First-principles data

crystal; system; theory; remark; harmonic free energy of adsorption at 10 Pa (200 °C) [eV]; harmonic free energy of adsorption at 10 Pa (300 °C) [eV]; harmonic free energy of adsorption at 10 Pa (400 °C) [eV]
HCHO adsorbate on Al/Cu-terminated η2-CuAl(001) slab (axes b < c < a); -; r2SCAN+rVV10//rev-vdW-DF2; the same calculation in rev-vdW-DF2 missed its lab check on binding energies; -0.95; -0.70; -0.44
cyclo[CH₂CH₂CH₂CH₂CHCH] on the Mo/Si-terminated tetragonal MoSi₂(110) surface; -; r2SCAN+rVV10//rev-vdW-DF2; the same calculation in rev-vdW-DF2 missed its lab check on binding energies; -0.18; 0.11; 0.40
atomic I surface species on the Si-terminated (110) face of Mo₅Si₃; -; RPBE//rev-vdW-DF2; the same calculation in rev-vdW-DF2 missed its lab check on binding energies; -1.46; -1.25; -1.05
AlH₂F adsorbed on the Al/Ru-terminated RuAl(110) surface; -; RPBE//rev-vdW-DF2; the same calculation in rev-vdW-DF2 missed its lab check on binding energies; -2.08; -1.84; -1.60
adsorbed CHCCHO on Rh(100); -; rev-vdW-DF2; this method missed its lab check on binding energies; -2.57; -2.26; -1.96
Ni(CH2CHCH2)Cp adsorbed on Ni/Si-terminated NiSi(010) (axes b < a < c); -; rev-vdW-DF2; this method missed its lab check on binding energies; -1.21; -0.90; -0.59
Al(CH₂CHCH₂)(CH₃)₂(ads) on NiAl(100) with Al termination; -; RPBE//rev-vdW-DF2; the same calculation in rev-vdW-DF2 missed its lab check on binding energies; 0.08; 0.39; 0.70
Al(N(CH₃)₂)2Cl on D023-ZrAl₃(110), Al-terminated; -; r2SCAN+rVV10//rev-vdW-DF2; the same calculation in rev-vdW-DF2 missed its lab check on binding energies; -1.61; -1.29; -0.97
AlH2Cp adsorbed on Al/Cu-terminated θ-CuAl2(101); -; RPBE//rev-vdW-DF2; the same calculation in rev-vdW-DF2 missed its lab check on binding energies; 0.77; 1.03; 1.30
adsorbed CH₃NH₂ on Pt(111); -; rev-vdW-DF2; this method missed its lab check on binding energies; -0.16; 0.09; 0.33
AlHCl₂(ads) on Ni₂Al₃(101̄1) with Al termination; -; rev-vdW-DF2; this method missed its lab check on binding energies; -1.10; -0.84; -0.59
EtCpH adsorbed on Ir(100); EtCpH: 1-ethylcyclopentadiene; rev-vdW-DF2; this method missed its lab check on binding energies; -1.67; -1.37; -1.06
SiH3CH3 adsorbed on Si/Ti-terminated C54-TiSi2(131) (axes a < b < c); -; optB88-vdW//rev-vdW-DF2; the same calculation in rev-vdW-DF2 missed its lab check on binding energies; 0.10; 0.34; 0.58